First-principles data

Formula & Case & Method & Lowest Wiberg bond order from Ce to the ligand's sulfuryl O & Highest Wiberg bond order from Ce to the ligand's sulfuryl O & Minimum cerium–water Wiberg bond index & Largest Ce–O(water) Wiberg bond index \\
\hline
[Ce(SO$_4$)$_2$(H$_2$O)$_6$]⁻(aq) & tricapped trigonal prismatic, doublet, ligand bound by 3 sulfuryl O; ligand, in any protonation state: sulfate & ωB97M-V/SMD//B3LYP-D4 with no outer waters & 0.33 & 0.43 & 0.26 & 0.31 \\